Formula & Space group & System & Functional & Remark & Specific surface energy [J m-2] \\
\hline
Ba4Zn3Ga5 & P-6m2 & (10-14) surface & r²SCAN & - & 0.6 \\
Te$_2$Se & No. 14 & (010) surface plane & r²SCAN & - & 0.1 \\
ScGa$_2$ & No. 63 & (130) surface plane & r²SCAN+rVV10 & - & 1.1 \\
In5GaO8 & F-43m & (111) surface & r²SCAN+rVV10 & - & 0.3 \\
TlSb$_3$S$_5$ & No. 14 & (11$\bar{1}$) surface plane & r²SCAN+rVV10 & - & 0.3 \\
Ir$_3$Bi$_2$SeS & No. 160 & (0001) surface plane & r²SCAN & - & 0.3 \\
Li$_2$CuVS$_4$ & No. 111 & (110) surface plane & r²SCAN & - & 0.3 \\
PbGd$_2$S$_4$ & No. 122 & (111) surface plane & r²SCAN & perhaps lowered by a distortion & 0.6 \\
KPtSi2P & I4mm & (103) surface & GGA-PBEsol & - & 0.7 \\
CsRb$_2$Ta$_3$O$_6$(BO$_3$)$_2$ & No. 38 & (010) surface plane & r²SCAN & - & 1.1 \\
BaLaY$_3$Si$_3$O$_{13}$ & No. 147 & (0001) surface plane & r²SCAN & - & 0.6 \\
In$_8$Hf$_2$O$_{15}$ & No. 15 & (110) surface plane & r²SCAN & - & 0.5 \\